{"compound": "BaAuScTe3", "space_group": "P21/m", "system": "(10-1) surface, ending in Ba over Te, from the bulk band edges", "method": "r2SCAN+rVV10", "electron affinity [eV]": 2.38}
{"compound": "Ti3.75Sc1.25Ge4", "space_group": "Pnma", "system": "random alloy", "method": "r2SCAN", "mixing energy [meV/atom]": 39.5, "interaction parameter [eV per shared site]": 0.379, "net spin moment [μB/atom]": 0.02, "density [g/cm³]": 5.77, "volume above Vegard's law [%]": -0.3}
{"compound": "PKU-5 (Al4B6O15)", "system": "Ni on Al's site, site 3a at 0 0 0", "method": "r2SCAN with HSE06 band edges", "zero phonon line (electron capture at charge 0) [eV]": 5.27, "relaxation energy (electron capture at charge 0) [eV]": 1.16, "mean phonon energy (electron capture at charge 0) [meV]": 106, "lower bound on the Huang Rhys factor (electron capture at charge 0)": 10.9, "classical barrier to nonradiative capture (electron capture at charge 0) [eV]": 3.62, "emission peak if radiative (electron capture at charge 0) [eV]": 4.11}
{"compound": "LaPtZn3", "space_group": "Cmcm", "system": "(001) facet, terminated by 2 Zn over LaPtZn", "method": "r2SCAN", "work function [eV]": 4.07}